Ru2Al3 (I4/mmm), La dissolved, rich limits set by the pure elements or spontaneous vacancies, ignoring other compounds | optB86b-vdW on r2SCAN geometries (remark: the same calculation in r2SCAN missed its lab check) | Ru-rich equilibrium activation enthalpy of diffusion via V_Ru, with its most stable site as the zero of energy 6.91 eV | Ru-rich equilibrium activation enthalpy of diffusion via V_Al, with its most stable site as the zero of energy 2.82 eV | Al-rich equilibrium activation enthalpy of diffusion via V_Ru, with its most stable site as the zero of energy 2.92 eV | Al-rich equilibrium activation enthalpy of diffusion via V_Al, with its most stable site as the zero of energy 4.41 eV